At the r2SCAN level, Sc₂RuAl intermetallic in Fm-3m, No. 225 shows a phonon-limited resistivity at 300 K of 19 μΩ cm.
According to r2SCAN+D3(BJ), Al2SeSBr2 in P-1 has a lowest optical phonon at the zone centre (negative if imaginary) of 44.42 cm⁻¹.